DFT results

crystal  symmetry  system  method  remark  result
free-standing (111) slab of polar orthorhombic (Pca21) HfO2 with 5 cation layers  -  P along c, adsorption of 1 OH⁻ on the P+ surface and 1 H⁺ on the P− surface per 45 Å²  r2SCAN+rVV10  not checked against measurements  effective co-ordination number of cation layer 1, counting inwards from the face with positive bound polarisation charge 6.1; effective co-ordination number of cation layer 2, counting inwards from the face with positive bound polarisation charge 6.8; effective co-ordination number of cation layer 3, counting inwards from the face with positive bound polarisation charge 6.8; effective co-ordination number of cation layer 4, counting inwards from the face with positive bound polarisation charge 6.8; effective co-ordination number of cation layer 5, counting inwards from the face with positive bound polarisation charge 5.9
As-doped Ge (Fd-3m, 8.1×10²⁰ cm⁻³, 1.85 at.% substitutional As)  -  periodically repeated neutral dopants, lattice constants fixed at the undoped r2SCAN values, no SOC, L-point conduction band edge  r2SCAN  not checked against measurements; the sampled k-points may miss some valleys  EF − EC (undoped host with the same number of electrons in jellium) 0.432 eV
AlI3 adsorbed on Al-terminated Al3Ta(110)  -  -  rev-vdW-DF2  this method missed its lab check  adsorption energy E_ads (negative = bound) -2.66 eV; E_f [reference phases: Al(s), HI(g), H2(g)] -5.38 eV
corundum-type Ga2O3  -  substitutional Nb on the Ga site, chemical potentials referenced to the elemental phases  rev-vdW-DF2 with HSE06 band edges  not checked against measurements  defect formation energy at mid-gap -2.97 eV; most stable charge state with the Fermi level at midgap 2 e
Zn impurity at the hcp Ru (10-12)[1-210] symmetric tilt GB  -  replacing Ru, 2.92 solute atoms per nm²  PBEsol + Landauer transport  the same calculation in r2SCAN missed its lab check on pure metals' clean boundaries; may not be converged  ΔRA relative to the clean boundary 0.031 fΩ m²; area-normalized resistance 0.575 fΩ m²; average electron reflection coefficient 49.9 %; area-normalised Landauer conductance, G/A 0.8675 ×10¹⁵ S/m²
*CH3O → *HCHO + *H on the N/Ti-terminated TiN(100) facet  -  -  rev-vdW-DF2  not checked against measurements  reaction energy for separately adsorbed reactants and products 1.33 eV
BaIn  Cmcm, orthorhombic  geometry optimized at the r²SCAN level, axis convention c < a < b  PBEsol  -  ballistic conductance per unit area across the (111) plane 0.148 ×10¹⁵ S/m²
rutile TiO2  -  substitutional Pd on the Ti site  r2SCAN with HSE06 band edges  less sure for a partly filled d or f shell; a lower state may be missing; a charge may not be stable; the host's gap is unsure  ε(−2/−3) − Ev 2.85 eV; Ec − ε(−2/−3) 0.52 eV; ε(−3/−4) − Ev 3.06 eV; Ec − ε(−3/−4) 0.31 eV
Ni(CH3N(CH3)CH2CHN(CH3)CH3)Cl2 adsorbed on Ni-terminated δ-Ni2Si(100) (axes b < a < c)  -  -  rev-vdW-DF2  some starts fell apart, so it may be short-lived  net Bader charge of the adsorbate -0.77 e; adsorption-induced work function change at a coverage of one adsorbate per 1.57 nm² -0.87 eV; harmonic ν_max of the adsorbate 3062 cm^-1
an isolated pair of neutral H and I atoms  -  lowest electronic state found, spin-unrestricted  scalar-relativistic r2SCAN  -  excess of α over β electrons at an interatomic distance of 0.6 Å 0.00; excess of α over β electrons at an interatomic distance of 0.7 Å 0.00; excess of α over β electrons at an interatomic distance of 0.8 Å 0.00; excess of α over β electrons at an interatomic distance of 0.9 Å 0.00; excess of α over β electrons at an interatomic distance of 1 Å 0.00; excess of α over β electrons at an interatomic distance of 1.1 Å 0.00
(Mg, Hf)-codoped w-GaN with Mg on 12.5% and Hf on 12.5% of cation sites  -  fully relaxed, single Ga36Mg6Hf6N48 SQS  HSE06 on r2SCAN+rVV10 geometries  this method missed its lab check  calculated band-gap energy (counting any defect levels) 2.9 eV
zinc blende GaN with Zn on 12.5% of the cation sites and Si on 12.5% of the cation sites  -  stress-free, one quasi-random Ga36Zn6Si6N48 cell  HSE06 on r2SCAN+rVV10 geometries  this method missed its lab check  calculated band-gap energy (counting any defect levels) 2.9 eV
amorphous Al2O3 with 7.2 OH per nm²  -  benzenethiol adsorbed, 1.11 nm² cell, gas at 10 Pa  transition-state theory on r2SCAN+rVV10  not checked against measurements; one patch of a glass that a learned potential made; the slab has a lower form  log₁₀ of the equilibrium fractional surface coverage of the undissociated molecule at 250 °C, reactions excluded -4.1
Cu (111) surface, no adsorbates  -  etch step NF3(g) → F (on 3 Cu) + NF2 (on 1 Cu) (NF3 breaking its N-F bond), surface unit cell of 0.88 nm²  r2SCAN+rVV10  not checked against measurements  adsorption energy before reaction (negative if bound) -0.23 eV; reaction energy relative to the separated reactants -2.16 eV
gas-phase reaction SiCl3(CH2CH2CH3) + Si(NH2)3 → SiCl2(CH2CH2CH3) + SiCl(NH2)3  -  second reactant: a molecular model of a K centre, which is a threefold Si with an unpaired electron; surface modeled: silicon nitride  transition-state theory with Eckart tunneling on PW6B95-D3(BJ)//ωB97X-D3(BJ)  not checked against measurements  log10 of the bimolecular rate constant in cm³/(molecule·s) at 100 °C (high-pressure limit) -19.6; log10 of the bimolecular rate constant in cm³/(molecule·s) at 200 °C (high-pressure limit) -18.8; log10 of the bimolecular rate constant in cm³/(molecule·s) at 300 °C (high-pressure limit) -18.2; log10 of the bimolecular rate constant in cm³/(molecule·s) at 400 °C (high-pressure limit) -17.8
Ge dangling-bond defect of the Ge_2O≡Ge type near the interface of SiO2 on Ge(001)  -  0.6 Å into the Ge from interface 1, total charge 0, reaction: Ge• + H2O → Ge-OH + H  HSE06  one path at one site in one model; the bonds that change differ from those named; the released atom ends up bonded, not free; an end point may not be fully relaxed; not checked against measurements  activation energy of the reverse reaction 0.27 eV